Calculated properties

With r2SCAN, we obtain for Ca2MgZn3 (R-3m) a modulus of the magnesium nuclear quadrupole coupling e²Qq/h of 1.08 MHz, a highest Mg NQR frequency of 0.325 MHz, an EFG V$_{zz}$ (Zn) of 1.20 ×10²¹ V/m², a quadrupole asymmetry parameter for zinc of 0.52, a modulus of the zinc nuclear quadrupole coupling e²Qq/h of 3.54 MHz and a highest Zn NQR frequency of 1.01 MHz.